Mg30CdFeO32 [P4/mmm] by r2SCAN+U => calculated electronic band gap 3.09 eV